Simulation summary

With r2SCAN, we obtain for a dilute Ta solute in Mo (Im-3m) a heat of solution of Ta on Mo's site of -0.60 eV, a heat of solution of Ta on Mo's site at saturation of -0.02 eV and a change of volume by one atom of Ta on Mo's site of 2.0 Å³.